First-principles data

a-Al2O3 with an OH site density of 7.2 sites/nm², tricarbonyl(cycloheptatriene)molybdenum adsorbed on a full inhibitor layer of acetic acid (bound by AcOH + OH* → C2H3O2* + H2O; 5.4 per nm²), less one molecule per cell,, 1.11 nm² periodic slab, gas held at 10 Pa; transition-state theory on optB88-vdW//r²SCAN+rVV10 (remark: not checked against measurements; one patch of a glass that a learned potential made; the reference layer relaxed to a lower form; the slab has a lower form; with estimated vibrations); lg θ_eq for molecular adsorption at 250 °C, with no reactions considered -4.6
reaction Ru(Cp)* → Ru* + (Cp)* on Ru/Si-terminated CsCl-type RuSi(110); r²SCAN+rVV10//rev-vdW-DF2 (remark: the same calculation in rev-vdW-DF2 missed its lab check); activation energy from the adsorbed reactant 1.93 eV
H_O in a-InGaO (In:Ga = 3:1); r²SCAN (remark: a learned potential made the glass; not checked against measurements; leaves out levels buried in the valence band; some of its traps are shallow in r2SCAN, and may ionise in a larger cell); σ_sites of the occupied KS defect level, charge -1 0.30 eV
fragmentation of LaBr into lanthanum and bromine atoms in the vapor phase; r²SCAN-D4//ωB97X-D3(BJ) (remark: not checked against measurements; includes a large, rough spin-orbit shift; a ground state's spin is unsure; an atom's spin-orbit lowering may be too small); energy required to break the bond at T = 0 K 4.50 eV
surface reaction Mo(NH2)(HF)F5(ads) → Mo(NH2)F5(ads) + HF(ads) on Mo/N-terminated β-Mo2N(001); rev-vdW-DF2 (remark: this method puts whole depositions too far uphill); reaction energy with each species adsorbed separately -0.21 eV
the reaction Ru(CH2CHCHCH2)(PhEt)(g) → Ru(s) + 8 C(s) + 4 CH4(g), PhEt: ethylbenzene; r²SCAN+rVV10//rev-vdW-DF2 (remark: this method missed its lab check, putting depositions too far uphill); ΔE_el for the reaction -5.33 eV; reaction free energy at 200 °C with each gas at 1 bar -7.23 eV; reaction free energy at 300 °C with each gas at 1 bar -7.58 eV; reaction free energy at 400 °C with each gas at 1 bar -7.92 eV
amorphous SiO2 with 4.1 OH per nm², reaction O-H* + Ta(NMe2)5 → O-Ta(NMe2)4* + HNMe2 (Ta(NMe2)5 = pentakis(dimethylamido)tantalum) at a full inhibitor layer of bis(dimethylamino)dimethylsilane (bound by SiMe2(NMe2)2 + H* → SiC4H12N* + C2H7N; 2.1 per nm²), 1.45 nm² cell; optB88-vdW//r²SCAN+rVV10 (remark: not checked against measurements; one patch of a glass that a learned potential made; the slab has a lower form); ΔE, separated reactants → adsorbed products -0.04 eV; E(separated products) − E(separated reactants) 0.60 eV
amorphous carbon-doped silicon oxide (SiCOH) with a methyl/Si molar ratio of one third (represented by Si30C10O55H30), reaction Si-CH3 + H2 → Si-H + CH4 of one molecule with one Si-CH3 bond, one bond chosen for product stability, 1.83 Å long, coordination 3 O + 1 C at the attacked Si and 3 H + 1 Si at the leaving C, angles to the bond at that C 110°, 111°, 112°; transition-state theory on r²SCAN+rVV10 (remark: not checked against measurements; the glass is a bond-switching model; other bonds change too; no tunnelling or back reaction); log₁₀ A (pre-exponential factor A in s⁻¹, with zero-point correction, 25 °C) 12.0; common logarithm of the rate constant in s⁻¹ at T = 400 °C, given a molecule neighboring the bond -7.3; log10 per-bond rate (s⁻¹, equilibrated with 1 bar of gas, 400 °C) -14.8; log₁₀ A (pre-exponential factor A in s⁻¹, with zero-point correction, 400 °C) 11.7; common logarithm of the rate constant in s⁻¹ at T = 900 °C, given a molecule neighboring the bond 0.6; log10 per-bond rate (s⁻¹, equilibrated with 1 bar of gas, 900 °C) -5.8
a-Si3N4 with 4.3 NH2/nm² and 4.3 NH/nm², reaction N-H* + HfCp2Cl2 → N-Hf(C5H5)2Cl* + HCl (HfCp2Cl2 = dichlorobis(cyclopentadienyl)hafnium) at a full inhibitor layer of acetic acid (bound by AcOH + NH2* → C2H3O2* + NH3; 4.3 per nm²), 1.16 nm² periodic slab, gas held at 10 Pa; transition-state theory on HSE06-D3(BJ)//r²SCAN+rVV10 (remark: not checked against measurements; a higher saddle may lie on the way; a spectator ligand has slipped on or left its metal; its edge-sharing tetrahedra may be unusually reactive; one patch of a glass that a learned potential made; the slab has a lower form; with estimated vibrations); log10 of the rate constant from the adsorbed state in s⁻¹ at 250 °C -24.7
Al vacancy on Al-terminated L12 Al3Sc(210), unreconstructed, termination with the lowest surface energy; r²SCAN (remark: not checked against measurements; its lowest form is 2 × Al vacancy plus Al adatom; a lower form of the defect may exist; uses lower magnetic states in which it wasn't relaxed; this ideal face wouldn't be stable in equilibrium); E_f^eff at 300 °C (relative to stoichiometric bulk) 0.01 eV
the gas-phase ion-pair formation e⁻ + SiMe2(NC4H8) → SiMe2⁻ + NC4H8⁺ (rearranged) + e⁻, ligand: pyrrolidino; PBE0-D3(BJ)//ωB97X-D3(BJ) (remark: not checked against measurements); 0 K thermochemical limit for the reaction 7.68 eV
vapor-phase conversion of RhCl(CO) into RhHClI(CO) via HI oxidative addition; transition-state theory with Eckart tunneling on ωB97M-V//ωB97X-D3(BJ) (remark: this method missed its lab check on rates; needs a change of spin, so may be far slower; overstated, as the saddle lies below the reactants; may be far slower at low pressure); base-10 logarithm of the high-pressure-limit probability of reaction per collision on the singlet potential energy surface at 100 °C -0.1; base-10 logarithm of the high-pressure-limit probability of reaction per collision on the singlet potential energy surface at 200 °C -0.3; base-10 logarithm of the high-pressure-limit probability of reaction per collision on the singlet potential energy surface at 300 °C -0.6; base-10 logarithm of the high-pressure-limit probability of reaction per collision on the singlet potential energy surface at 400 °C -0.9